First-principles data

Crystal; Symmetry; System; Method; Remark; Result
MgB2S4O16; C2/c; (11-1) surface, ending in O over O, O, S and MgO, from the bulk band edges; DFT (r2SCAN); -; electron affinity 2.70 eV
Al7 F1 O16 Sr6; I-42d; missing O atom, reduced coordinates (0.07, 0.19, 0.31), position 16e; hybrid DFT (HSE06); further charges may be stable; "transition level above valence band (+2/0) 4.46 eV; transition level below conduction band (+2/0) 0.81 eV"
As1 Sb1 Sn1 Sr2 (0 0 1); P21/m; outermost layer SrSb, subsurface Sn; r2SCAN+rVV10; -; "outer atoms move out from slab middle (Sr) -0.18 Å; outer atoms move out from slab middle (Sb) 0.12 Å"
ordered Mg0.5Zn0.5Te (1 1 0); I-42d; outermost layer Te, subsurface MgZn; r2SCAN+rVV10; -; outer atoms move out from slab middle (Te) 0.18 Å
ordered CdTe0.25Se0.75 (0 1 0); Pmm2; outermost layer CdSe, subsurface CdSe and CdTe, from the bulk band edges; r2SCAN+rVV10; -; electron affinity 4.89 eV
orthorhombic Cu2ZnGeS4; -; missing Ge atom; r2SCAN with HSE06 band edges; -; "unpaired electrons (charge +2) 0.00; unpaired electrons (charge +1) 1; unpaired electrons (charge 0) 0.00; unpaired electrons (charge -2) 2; unpaired electrons (charge -3) 1"
wurtzite ZnO; P63mc; Ag on Zn's site next to a vacancy of O; DFT (r2SCAN); -; "metastable transition level above valence band (+1/0) 0.63 eV; metastable transition level above valence band (0/-1) 0.73 eV"
ZnGe(As0.75P0.25)2; I-42d; randomly substituted solid solution; hybrid DFT (HSE06); -; "gaps to the conduction edge at other points (zone-boundary point k = (0.5, 0.5, 0)) 1.46 eV; gaps to the conduction edge at other points (near k = (0.14, 0, 1)) 1.57 eV"
β-Ga2O3; C2/m; Ga-site Ge paired with Ga-site Ti; hybrid DFT (HSE06); shallow levels aren't counted; "highest stable charge 2 e; lowest stable charge 1 e"
ordered SrSe0.25S0.75; C2/m; Se-site N; r2SCAN+rVV10 with HSE06 band edges; -; emission width at 300 K (electron capture at charge 0) 0.46 eV
B1 La3 N2 O3 (1 0 0); Pnma; outermost layer O, subsurface O and O; DFT (r2SCAN); -; surface energy 0.79 J/m2
TbRu2Ge2; I4/mmm; (101) surface, ending in half a plane of Tb over Ru; DFT (r2SCAN); -; surface energy 2.08 J/m2
Zr3Cu4Si2; P-62m; (11-21) surface, ending in 2 Cu over Zr; DFT (r2SCAN); -; work function 4.10 eV
orthorhombic MoRuP (1 0 0); -; outermost layer P, subsurface Ru; DFT (r2SCAN); -; work function 4.83 eV
O3 Sr2 Zn1; Pnma; Zn-site Al, under the most favorable growth conditions for the defect; r2SCAN with HSE06 band edges; -; formation energy with Fermi level in mid gap -0.12 eV
wurtzite AlN; P63mc; N-site C paired with Al-site Li; hybrid DFT (HSE06); "C_N–Li_Al(+4) can rearrange into a lower defect; C_N–Li_Al(+4) may not be converged; C_N–Li_Al can rearrange into a lower defect"; net spin moment (charge +4) 1 μB